Simulation summary

Within r²SCAN molecular dynamics, the recoil ejection of S from the surface of rearranged form of bare monoclinic HfO2(001), then modified (O replaced by S: 0.9 per nm²) (kick along the outward normal to the S atom, which has 3 S-Hf bonds to the surface and is outermost, 1.06 nm² cell at 0 K, one trajectory after a recoil of 8.566 eV) is found to have an outward z-displacement of S at time 93.75 fs of 3.54 Å.